At the PBEsol level, LuVCd (I4mm) (remark: not the ground state) shows a formation energy of 0.25 eV/atom.
According to PBEsol, CSiO$_4$ (Cmmm) has a formation energy of -1.06 eV/atom.
At the PBEsol level, ZrHg$_3$ (Pm$\bar{3}$m) shows a formation energy of -0.20 eV/atom.
At the r2SCAN level, In$_3$BP$_4$ (P$\bar{4}$3m) shows a formation energy of -0.19 eV/atom.
At the r2SCAN level, Mo$_3$Ag (P2/m) shows a formation energy of 0.40 eV/atom.
At the r2SCAN level, 2H-Si$_{0.5}$Ge$_{0.5}$ (remark: doubtful: it includes the strain energy of another functional's geometry) shows a formation energy of 0.03 eV/atom.
At the PET-MAD-S 1.6 (machine-learned potential) level, Ti$_2$NbW$_3$Al$_{10}$ (P4mm) shows a formation energy of -0.25 eV/atom.
At the PBE level, SnZrSe3Te (P21/m) (remark: doubtful: it includes the strain energy of another functional's geometry) shows a formation energy of -0.74 eV/atom.